Computed values

orthorhombic AuZnKSe<sub>2</sub> (#67) was studied in DFT (PBEsol), where its formation enthalpy equals -0.65 eV atom⁻¹.
tetragonal GaZn<sub>2</sub>W (#123) was studied in r2SCAN meta-GGA, where its ρ equals 11.17 g/cc, its mean distance to the closest neighbouring atom equals 2.674 Å, its lattice constant a equals 3.782 Å, its c lattice constant equals 3.995 Å and its mean W-site bond distance (CN = 12) equals 2.725 Å.
Within r2SCAN meta-GGA, hexagonal TiAs (#187) (-3% (0001) biaxial strain, out-of-plane dimension fixed) is found to have a DOS within ~0.2 eV of E<sub>F</sub> of 0.314 states/eV per atom, a ⟨v<sub>F</sub>⟩ of 3.981 10⁵ m/s, a spin polarization ratio near the Fermi energy of 9.73 %, a max. atomic spin moment m<sub>s</sub> of 0.644 μB, a strain-induced change in total energy of 24.90 meV/atom and an average in-plane stress (tensile positive) of -8.090 GPa.
Ti3Pt2PdGa2Al (Amm2) was studied in mBEEF (remark: doubtful: the average over energy may be far from the value at the Fermi level itself, and can even change the other way), where its DOS within ~0.2 eV of E<sub>F</sub> equals 0.557 states/eV per atom.
monoclinic In<sub>2</sub>BNP<sub>2</sub> (#8) was studied in MACE-MPA-0 (machine-learned potential), where its formation enthalpy equals -0.06 eV atom⁻¹.
Within DFT (PBEsol), triclinic PbCu<sub>2</sub>Ge<sub>3</sub>As<sub>6</sub> (#1) is found to have a DOS within ~0.4 eV of E<sub>F</sub> of 0.162 states/eV per atom, a highest Γ-point phonon frequency of the simulation cell of 266.3 cm^-1 and a mixing enthalpy with respect to Cc CuGe<sub>2</sub>As<sub>3</sub> and Cc CuPb<sub>2</sub>As<sub>3</sub> of 11.06 meV/atom.
Within r2SCAN meta-GGA, monoclinic Cd<sub>2</sub>MgSe<sub>2</sub>Te (#8) is found to have a volume of 30.0 Å^3/atom.
La2NbAsO8 (I-4m2) was studied in HSE06 hybrid DFT, where its calculated band gap equals 6.01 eV.
TiMo3S5Se3 (P3m1) was studied in r²SCAN+rVV10, where its volume equals 19.2 Å^3/atom.
Within r2SCAN meta-GGA, HgYOSe (C2) (on the lattice of HgBiOSe) (remark: doubtful; without LO-TO splitting) is found to have a top zone-centre optical mode of 501 cm^-1.
rhombohedral Ga<sub>2</sub>In<sub>3</sub>P<sub>2</sub>Sb<sub>3</sub> (#160) (-1% axial strain in the [0001] direction) was studied in SevenNet-l3i5 (machine-learned potential), where its lowest zone-center optical phonon frequency (negative if imaginary) equals 25.90 cm^-1.
Within SevenNet-0 (machine-learned potential), CdIn2SnO6 (R3) (-1.5% uniaxial strain along [1-100]) is found to have a volume of 13.4 Å^3/atom.
Within SCAN+rVV10, orthorhombic HfSi<sub>2</sub>GeO<sub>8</sub> (#65) is found to have a conduction-band effective mass of 0.48 m_e.
Within PBEsol+DMFT, 3R-AlCuO<sub>2</sub> is found to have a largest persistent d-electron local moment in the paramagnet of 0.007 μB and a largest equal-time local magnetic moment of any d shell of 0.365 μB.
cubic InCuAuHf (#216) was studied in DFT (PBEsol), where its volume equals 17.3 Å^3/atom.
monoclinic InSc<sub>7</sub>O<sub>12</sub> (#6) was studied in SevenNet-0 (machine-learned potential), where its volume equals 10.8 Å^3/atom.
Within HSE06+D3(BJ), Ca2GaAl (R3m) is found to have a volume of 29.0 Å^3/atom.
Within r²SCAN+D3(BJ)-ATM, monoclinic Tl<sub>2</sub>NaKO<sub>2</sub> (#8) is found to have a conduction-band effective mass of 0.40 m_e.
Within DFT (PBEsol), orthorhombic Cd<sub>4</sub>BeSeTe<sub>4</sub> (#44) (remark: doubtful) is found to have an ε<sub>s</sub> of 12.6.
rhombohedral TlRb<sub>2</sub>NaF<sub>6</sub> (#148) was studied in r2SCAN meta-GGA, where its mean electronic dielectric constant ε<sub>∞</sub> equals 2.194, its polarization-averaged long-wavelength refractive index equals 1.481 and its birefringence (n<sub>e</sub> − n<sub>o</sub>) equals -0.001.
Within revM11, orthorhombic ZrGeO<sub>4</sub> (#65) is found to have a calculated minimum direct energy gap of 8.877 eV.
trigonal Sn<sub>2</sub>GePb<sub>5</sub> (#156) was studied in DFT (PBEsol), where its bulk modulus equals 35 GPa.
rhombohedral Y<sub>2</sub>GeBr<sub>2</sub> (#166) was studied in r²SCAN+D3(BJ), where its conduction-band effective mass equals 0.35 m_e.
Within PBEsol+DMFT, orthorhombic PtIrFeV (#47) is found to have a largest persistent d-electron local moment in the paramagnet of 0.893 μB, a largest equal-time local magnetic moment of any d shell of 2.035 μB and an effective mass enhancement of 1.747.